Task: estimate the rVV10 result for PbSeSnTe [Pm, no. 6].
Answer: Pb-site bond length averaged over the 3 nearest neighbours 3.133 Å

Q: What does PBEsol give for CsHfBr3 [P63/mmc]?
A: The average volume per atom is 31.2 Å3/atom.

Q: What does PBEsol give for Au2KNaO2Rb4 [P4/mmm, no. 123] (biaxial ε_∥ = -4.5%, (001) plane)?
A: The average volume per atom is 27.5 Å3/atom.

Task: estimate the PBEsol result for Be2MgO5Zn2 [Cm, no. 8] (biaxial ε_∥ = +1.5%, (001) plane) (remark: doubtful).
Answer: reciprocal of the direction-averaged inverse hole effective mass 1.892 m_e

Task: estimate the PBEsol result for Co2Mn3NiPb6 [Cmmm, no. 65].
Answer: spin polarization near E_F -6.64 % and max. atomic spin moment m_s 2.381 μ_B

Task: estimate the SevenNet-0 (machine-learned potential) result for GaO4YZn [R3m, no. 160].
Answer: G_VRH 51.26 GPa, Young's modulus (Voigt–Reuss–Hill average) 137.8 GPa, C11 210.0 GPa, C12 112.7 GPa, C13 120.9 GPa and C33 201.2 GPa

Task: estimate the PBE0 result for CsCl-type thallium iodide.
Answer: calculated E_g (direct) 2.980 eV
When TlI (Cmcm) is measured, the band gap is 2.8 eV.

Task: estimate the r²SCAN+D3(BJ) result for AlB6N7 [Fmm2, no. 42].
Answer: calculated E_g (direct) 4.237 eV

Task: estimate the PBE result for a two-dimensional structure of BrPV (ε_biax = +1% in plane) (remark: doubtful).
Answer: spin polarization near E_F -19.82 %

Task: estimate the PBE result for Ba3Ti3O8 [C2/m] (+2% uniaxial strain along [100]).
Answer: longest O–neighbour distance in the first coordination sphere 2.085 Å and mean strain normal to the load axis -0.422 %

Q: What does PBE give for a sheet of MoTe2 (+2.4% biaxial strain in its plane)?
A: The E_strained − E_unstrained is 12.54 meV atom⁻¹ and the mean in-plane stress (σ_xx + σ_yy)/2 (negative in compression) is 2.233 N/m.

Task: estimate the RPBE result for InP [P-6m2].
Answer: density of states N(E) averaged over approximately E_F ± 0.2 eV 0.501 states/eV per atom, average band velocity magnitude at E_F 8.182 10⁵ m/s and relative energy vs. the sphalerite-type polymorph 446.8 meV atom⁻¹